DFT results

| compound | symmetry | case | functional | work function [eV] |
|---|---|---|---|---|
| tetragonal ZrS | P4/nmm, tetragonal | (001) face | r²SCAN | 3.35 |
| V8Co | R-3 | (10-11) surface | r²SCAN | 3.98 |
| tetragonal Al2Au7Mg | I4/mmm, tetragonal | (116) face | r²SCAN | 4.73 |
| orthorhombic Bi5Pd6Ca3 | Immm, orthorhombic | (012) face | r²SCAN | 3.85 |
| tetragonal Zn4Pt2Y | P4_2/mnm, tetragonal | (110) face | r²SCAN | 4.08 |
| orthorhombic AlNi2Gd2 | Immm, orthorhombic | (112) face | r²SCAN | 3.41 |
| tetragonal BePt2Fe | I4/mmm, tetragonal | (213) face | r²SCAN | 4.91 |
| tetragonal Ni5Fe4 | I4/mmm, tetragonal | (107) face | r²SCAN | 4.76 |